Calculated properties

Crystal	Space group	Theory	Calculated band gap [eV]
MgBeF4	Cmcm, No. 63	r²SCAN	8.3